SrPt3Al2 [P6/mmm] by PBEsol -> ρ(300 K) for 8 nm × 8 nm wire 8.6 micro-ohm cm
HgPt4S5 [C2/c], start: r²SCAN by G0W0@r2SCAN -> smallest direct quasiparticle gap from G0W0 on top of r2SCAN 1.82 eV, difference between the direct and fundamental band gaps (G0W0 from r2SCAN) 0.02 eV
TaSbO4 [C2/c] by r2SCAN+rVV10 -> formation enthalpy -2.3 eV/atom
Sr2Sb [I4/mmm] by PBEsol -> formation enthalpy -0.9 eV/atom